{"compound": "α-cristobalite SiO₂(101) slab bearing 4.9 single silanols (≡Si-OH) per square nanometer of surface", "system": "band of the symmetric C-H stretch of CH3 bonded to C (6 modes per cell) at the reacting site after the step O-H* + Hf(OiPr)4 → O-Hf(OiPr)3* + iPrOH, 1.6 nm² cell", "method": "r²SCAN+rVV10", "remark": "such values missed their lab check in r2SCAN+rVV10; the product may have lower forms", "intensity-weighted mean harmonic frequency [1/cm]": 3013, "ν_anh (Morse estimate) [1/cm]": 2884, "harmonic frequency of the deuterated isotopologue (D replacing H) [1/cm]": 2165}